First-principles data

Calculations on an N atom (bonded to 2 Si at 1.73 to 1.76 Å and 1 Ga at 1.98 Å; 0.0 Å from the defect's centre; 1.3 Å into the amorphous Si3N4 from the interface at the Ga face (0001) of GaN) at an N dangling bond (backed by two Si and one Ga) (charge +1; 1.3 Å into the amorphous Si3N4 from the interface at the Ga face (0001) of GaN) in a stack of Si₃N₄/GaN (polar faces) with HSE06 ΔSCF (remark: atoms' shifts narrowly missed their lab check; one small model of the interface; includes a wider rearrangement of the stack) yield a defect-induced shift in the N 1s binding energy of the same atom of -0.99 eV.

With HSE06 ΔSCF on r2SCAN+rVV10 geometries, we obtain for an N atom (bonded to H and 2 C, and to Hf of the surface) of intact adsorbed HNMe2 on hydroxylated monoclinic HfO2(001), with 7.6 bridging OH per nm² (coverage 0.95 per nm²) (remark: not checked against measurements) a N 1s CLS vs. N bonded to H and 2 C in gas-phase HNMe2 of 0.12 eV.

With r2SCAN ΔSCF on r2SCAN+rVV10 geometries, we obtain for an N atom (in C7H14HfN3; bonded to H, N and Hf; accepting an H bond from O, donating an H bond to O) of the adsorbed product of the step O-Hf(C5H5)(NMe2)2* + N2H4 → O-Hf(C5H5)(NMe2)(NHNH2)* + HNMe2 (earlier: HfCp(NMe2)3 binds at O-H and loses NMe2 as HNMe2) on SiO₂(101) (α-cristobalite, single SiOH: 4.9 nm⁻²) (surface coverage 0.61 nm⁻²) (remark: not checked against measurements; the product may have lower forms) a ΔBE(N 1s) vs. N bonded to 2 H and N in N₂H₄(g) of -1.39 eV, a N 1s BE shift due to initial-state effects (ref. N bound to 2 H and N in N₂H₄ vapour) of 0.74 eV and a ΔBE_final-state(N 1s) vs. N bonded to 2 H and N in N₂H₄(g) of -2.13 eV.

With HSE06 ΔSCF on r2SCAN+rVV10 geometries, we obtain for an N atom (bonded to 2 H and C, and to Si of the surface; donating an H bond to N) of intact adsorbed aniline on a-Si₃N₄ with 4.3 F/nm² and 4.3 NH/nm² (surface coverage 0.86 nm⁻²) (remark: not checked against measurements; one small patch, and a learned potential made the glass; the surface is metastable, as it has a lower form) a N 1s XPS chemical shift vs. N bonded to 2 H and C in gas-phase aniline (C6H5NH2) of 0.34 eV.

Calculations on an N atom (bonded to 2 C and Zr, and to Al of the surface; one of 2 alike) of intact adsorbed ZrCp(NMe2)3 on Al₂O₃(0001) (α phase, clean surface) (surface coverage 0.73 nm⁻²) with PBEsol ΔSCF on r2SCAN+rVV10 geometries (remark: not checked against measurements; partly dissociated, with a bond stretched by over 18%; at best metastable, as a reacted form is lower) yield a N 1s core-level shift (CLS) vs. gas-phase CpZr(NMe2)3 N bonded to 2 C and Zr, mean of 3 alike atoms of 0.46 eV.

Calculations on an N atom (bonded to 2 Si at 1.69 to 1.75 Å and 1 Al at 1.76 Å; bonded to the added Al; 3.0 Å into the amorphous Si3N4 from the interface) at a Si dangling bond (backed by three N) with Al in place of the Si (charge 0; 1.8 Å into the amorphous Si3N4 from the interface) in a stack of layer of SiO₂ on top of Si₃N₄ with r2SCAN ΔSCF on HSE06 geometries (remark: atoms' shifts narrowly missed their lab check; one small model of the interface) yield a defect-induced shift in the N 1s binding energy of the same atom of -0.36 eV.